Computed values

crystal	symmetry	method	result
Zn4Mn	C2/m	r2SCAN	average partial charge on manganese by Bader partitioning 0.43 e; average partial charge on zinc by Bader partitioning -0.11 e
Ca2AlGe2	P4/mbm	r2SCAN	average partial charge on calcium by Bader partitioning 1.32 e; average partial charge on aluminum by Bader partitioning 0.49 e; average partial charge on germanium by Bader partitioning -1.56 e
K2IrTe3O12	C2/m	r2SCAN	average partial charge on potassium by Bader partitioning 0.92 e; average partial charge on iridium by Bader partitioning 1.93 e; average partial charge on tellurium by Bader partitioning 3.44 e; average partial charge on oxygen by Bader partitioning -1.17 e
Cu2Ir2Y3Si4	Immm	r2SCAN	average partial charge on yttrium by Bader partitioning 1.75 e; average partial charge on iridium by Bader partitioning -1.61 e; average partial charge on copper by Bader partitioning -0.87 e; average partial charge on silicon by Bader partitioning -0.07 e
Cu6Th	Pnma	r2SCAN	average partial charge on thorium by Bader partitioning 1.73 e; average partial charge on copper by Bader partitioning -0.29 e
Ga2In5Ag	Cmcm	r2SCAN	average partial charge on silver by Bader partitioning -0.33 e; average partial charge on indium by Bader partitioning 0.10 e; average partial charge on gallium by Bader partitioning -0.10 e
IrCa5	Pnma	r2SCAN	average partial charge on calcium by Bader partitioning 0.77 e; average partial charge on iridium by Bader partitioning -3.83 e
NaH4I	Immm	r2SCAN+rVV10	average partial charge on sodium by Bader partitioning 0.87 e; average partial charge on hydrogen by Bader partitioning -0.01 e; average partial charge on iodine by Bader partitioning -0.84 e
NbTaSi	Fmmm	r2SCAN	average partial charge on tantalum by Bader partitioning 0.60 e; average partial charge on niobium by Bader partitioning 0.73 e; average partial charge on silicon by Bader partitioning -1.33 e
Ga2PdRh2	P4/mbm	r2SCAN	average partial charge on rhodium by Bader partitioning -0.51 e; average partial charge on palladium by Bader partitioning -0.19 e; average partial charge on gallium by Bader partitioning 0.60 e
Al2Ni3Si	Cmmm	r2SCAN	average partial charge on nickel by Bader partitioning -1.11 e; average partial charge on aluminum by Bader partitioning 1.82 e; average partial charge on silicon by Bader partitioning -0.29 e
As3Se2	R-3m	r2SCAN+rVV10	average partial charge on arsenic by Bader partitioning 0.26 e; average partial charge on selenium by Bader partitioning -0.39 e
HfNpSr2S6	P2_1/c	r2SCAN	average partial charge on strontium by Bader partitioning 1.57 e; average partial charge on neptunium by Bader partitioning 2.04 e; average partial charge on hafnium by Bader partitioning 2.28 e; average partial charge on sulfur by Bader partitioning -1.24 e
W2Zr2C3	C2/m	r2SCAN	average partial charge on zirconium by Bader partitioning 1.84 e; average partial charge on tungsten by Bader partitioning 0.93 e; average partial charge on carbon by Bader partitioning -1.85 e
Re2Sc5C7	Cmmm	r2SCAN	average partial charge on scandium by Bader partitioning 1.68 e; average partial charge on rhenium by Bader partitioning 0.55 e; average partial charge on carbon by Bader partitioning -1.36 e
KNaTiF6	P312	r2SCAN	average partial charge on potassium by Bader partitioning 0.93 e; average partial charge on sodium by Bader partitioning 0.91 e; average partial charge on titanium by Bader partitioning 2.54 e; average partial charge on fluorine by Bader partitioning -0.73 e
AlNi5P	P4/mmm	r2SCAN	average partial charge on nickel by Bader partitioning -0.34 e; average partial charge on aluminum by Bader partitioning 2.02 e; average partial charge on phosphorus by Bader partitioning -0.34 e
Tl2Na3I5	R-3m	r2SCAN+rVV10	average partial charge on sodium by Bader partitioning 0.87 e; average partial charge on thallium by Bader partitioning 0.59 e; average partial charge on iodine by Bader partitioning -0.76 e
Ta2MnSe6	C2/m	r2SCAN+rVV10	average partial charge on manganese by Bader partitioning 1.15 e; average partial charge on tantalum by Bader partitioning 1.73 e; average partial charge on selenium by Bader partitioning -0.77 e
BiBaTlBr6	P-31c	r2SCAN+rVV10	average partial charge on thallium by Bader partitioning 0.72 e; average partial charge on barium by Bader partitioning 1.58 e; average partial charge on bismuth by Bader partitioning 1.53 e; average partial charge on bromine by Bader partitioning -0.64 e
Ga3Pd4Ca4	C2/c	r2SCAN	average partial charge on calcium by Bader partitioning 1.37 e; average partial charge on palladium by Bader partitioning -1.20 e; average partial charge on gallium by Bader partitioning -0.23 e
Ca8P2N3	C2/m	r2SCAN	average partial charge on calcium by Bader partitioning 1.37 e; average partial charge on phosphorus by Bader partitioning -2.20 e; average partial charge on nitrogen by Bader partitioning -2.07 e
MnAgSe2	P-3m1	r2SCAN	average partial charge on silver by Bader partitioning 0.42 e; average partial charge on manganese by Bader partitioning 1.18 e; average partial charge on selenium by Bader partitioning -0.80 e
Sn12SrK10	I-43m	r2SCAN	average partial charge on potassium by Bader partitioning 0.75 e; average partial charge on strontium by Bader partitioning 1.31 e; average partial charge on tin by Bader partitioning -0.74 e